Within PBEsol ΔSCF on r2SCAN+rVV10 geometries, a Cl atom (bonded to Al; accepting an H bond from N) of intact adsorbed AlMe2Cl on non-crystalline Si₃N₄ with 4.3 F and 4.3 NH terminations per nm² (coverage 0.86 per nm²) (remark: not checked against measurements; one small patch, and a learned potential made the glass; the surface is metastable, as it has a lower form) is found to have a Cl 2p3/2 CLS relative to Cl bonded to Al in gas-phase dimethylaluminium chloride of -2.07 eV.